{"compound": "SrPdPt2O6 (strontium palladium platinum oxide)", "space_group": "No. 65", "method": "MACE-MPA-0 (machine-learned potential)", "remark": "without LO-TO splitting", "highest Γ-point phonon frequency [1/cm]": 577}
{"compound": "Ti-Ir-Ga compound TiIr2Ga", "space_group": "No. 139", "method": "HSE", "remark": "without LO-TO splitting", "highest Γ-point phonon frequency [1/cm]": 277}
{"compound": "GeCSn6", "space_group": "No. 35", "method": "PET-MAD-S 1.6 (machine-learned potential)", "remark": "without LO-TO splitting", "highest Γ-point phonon frequency [1/cm]": 533}
{"compound": "Sc-Pd-Pt compound Sc2PdPt", "space_group": "No. 123", "method": "PET-OMat-S (machine-learned potential)", "remark": "without LO-TO splitting", "highest Γ-point phonon frequency [1/cm]": 271}
{"compound": "trigonal Se", "space_group": "P3121", "method": "rev-vdW-DF2", "remark": "doubtful: it relaxed to a cell whose proportions differ from the given one's by over 8%; without LO-TO splitting", "highest Γ-point phonon frequency [1/cm]": 197, "experiment": "highest zone-centre phonon 237 cm⁻¹ (trigonal selenium, single crystal, A1, Raman)"}
{"compound": "Sc5HfCu4", "space_group": "P4/mmm", "method": "PET-OMat-S (machine-learned potential)", "remark": "without LO-TO splitting", "highest Γ-point phonon frequency [1/cm]": 218}
{"compound": "W-Mo-Ir-Rh compound WMoIrRh", "space_group": "No. 47", "method": "PET-OMat-S (machine-learned potential)", "remark": "without LO-TO splitting", "highest Γ-point phonon frequency [1/cm]": 199}
{"compound": "Ru", "method": "r²SCAN", "remark": "without LO-TO splitting", "highest Γ-point phonon frequency [1/cm]": 259}
{"compound": "LaErCu2Si2 (lanthanum erbium copper silicide)", "space_group": "No. 164", "method": "SevenNet-0 (machine-learned potential)", "remark": "without LO-TO splitting", "highest Γ-point phonon frequency [1/cm]": 277}
{"compound": "CdLiSeH", "space_group": "No. 166", "method": "PET-OMat-S (machine-learned potential)", "remark": "without LO-TO splitting", "highest Γ-point phonon frequency [1/cm]": 1465}
{"compound": "C12H20CoN2O12", "space_group": "No. 12", "system": "P = 2 GPa", "method": "r²SCAN+rVV10", "remark": "without LO-TO splitting", "highest Γ-point phonon frequency [1/cm]": 3498}
{"compound": "U-Ru-In compound URuIn5", "space_group": "No. 123", "method": "MACE-MPA-0 (machine-learned potential)", "remark": "not the ground state; without LO-TO splitting", "highest Γ-point phonon frequency [1/cm]": 189}
{"compound": "Fe-Pd-Ni compound Fe3PdNi12", "space_group": "No. 123", "method": "GGA-PBEsol", "remark": "without LO-TO splitting", "highest Γ-point phonon frequency [1/cm]": 293}
{"compound": "CsLaCdCl6 (cesium lanthanum cadmium chloride)", "space_group": "No. 149", "method": "MACE-MPA-0 (machine-learned potential)", "remark": "without LO-TO splitting", "highest Γ-point phonon frequency [1/cm]": 229}
{"compound": "NaLaZr2O6 (sodium lanthanum zirconium oxide)", "space_group": "No. 146", "method": "GGA-PBEsol", "remark": "without LO-TO splitting", "highest Γ-point phonon frequency [1/cm]": 776}
{"compound": "Cu9In4", "space_group": "P-43m", "method": "GGA-PBEsol", "remark": "without LO-TO splitting", "highest Γ-point phonon frequency [1/cm]": 233}
{"compound": "Cr-Co compound CrCo5", "space_group": "No. 189", "method": "PET-OMat-S (machine-learned potential)", "remark": "without LO-TO splitting", "highest Γ-point phonon frequency [1/cm]": 275}
{"compound": "C7H7ClN2O", "space_group": "P-1", "method": "rVV10", "remark": "without LO-TO splitting", "highest Γ-point phonon frequency [1/cm]": 3168}
{"compound": "CaReSb2 (calcium rhenium antimonide)", "space_group": "No. 129", "method": "GGA-PBEsol", "remark": "without LO-TO splitting", "highest Γ-point phonon frequency [1/cm]": 213}
{"compound": "MoV2Si5C8", "space_group": "No. 160", "method": "PET-OMAD-S (machine-learned potential)", "remark": "without LO-TO splitting", "highest Γ-point phonon frequency [1/cm]": 838}
{"compound": "FeAlGe", "space_group": "I4mm", "method": "GGA-PBEsol", "remark": "without LO-TO splitting", "highest Γ-point phonon frequency [1/cm]": 398}
{"compound": "Ag-Al compound Ag8Al", "space_group": "No. 139", "method": "PET-OMat-S (machine-learned potential)", "remark": "without LO-TO splitting", "highest Γ-point phonon frequency [1/cm]": 172}
{"compound": "YMnNiGe2", "space_group": "I-4m2", "method": "PET-OMat-S (machine-learned potential)", "remark": "without LO-TO splitting", "highest Γ-point phonon frequency [1/cm]": 272}
{"compound": "HfMn2As2 (hafnium manganese arsenide)", "space_group": "No. 139", "method": "SevenNet-0 (machine-learned potential)", "remark": "doubtful: it relaxed to a cell whose proportions differ from the given one's by over 8%; without LO-TO splitting", "highest Γ-point phonon frequency [1/cm]": 326}
{"compound": "AgLi2AsTe4", "space_group": "I-42m", "method": "PET-MAD-S 1.6 (machine-learned potential)", "remark": "without LO-TO splitting", "highest Γ-point phonon frequency [1/cm]": 383}
{"compound": "C3H6N6O5", "space_group": "No. 14", "method": "rVV10", "remark": "without LO-TO splitting", "highest Γ-point phonon frequency [1/cm]": 3483}
{"compound": "NiZr3Ge2Si2", "space_group": "No. 25", "method": "MACE-MPA-0 (machine-learned potential)", "remark": "without LO-TO splitting", "highest Γ-point phonon frequency [1/cm]": 294}
{"compound": "Cs4Au2PBi", "space_group": "No. 38", "method": "GGA-PBEsol", "remark": "without LO-TO splitting", "highest Γ-point phonon frequency [1/cm]": 309}
{"compound": "NiGeO3", "space_group": "No. 63", "method": "rigid-ion Morse (force field)", "remark": "without LO-TO splitting", "highest Γ-point phonon frequency [1/cm]": 858}
{"compound": "MgAl2P2", "space_group": "P63/mmc", "method": "PET-OMAD-S (machine-learned potential)", "remark": "without LO-TO splitting", "highest Γ-point phonon frequency [1/cm]": 434}
{"compound": "V-Pt compound V7Pt", "space_group": "No. 139", "method": "MACE-MPA-0 (machine-learned potential)", "remark": "without LO-TO splitting", "highest Γ-point phonon frequency [1/cm]": 272}
{"compound": "Hf-Pd compound Hf3Pd", "space_group": "No. 223", "method": "PET-OMat-S (machine-learned potential)", "remark": "without LO-TO splitting", "highest Γ-point phonon frequency [1/cm]": 199}